{"compound": "Zr4TiN5", "space_group": "R-3m", "method": "DFT-LDA", "electronic density of states near the Fermi level (within about 0.2 eV) [states/eV per atom]": 0.357}
{"compound": "N4 Nb2 Ta1 Ti1", "space_group": "P2/m, #10", "system": "P = 2.5 GPa", "method": "LAK", "electronic density of states near the Fermi level (within about 0.2 eV) [states/eV per atom]": 0.446}
{"compound": "ordered W0.5Mo0.5Si2", "space_group": "C2/m, #12", "system": "shear strain of +4.5% between the [001] and [010] directions", "method": "DFT (PBEsol)", "electronic density of states near the Fermi level (within about 0.2 eV) [states/eV per atom]": 0.083}
{"compound": "PdAu", "space_group": "R-3m", "method": "DFT (PBE)", "electronic density of states near the Fermi level (within about 0.2 eV) [states/eV per atom]": 0.652, "mean carrier speed at the Fermi energy [10⁵ m/s]": 5.052}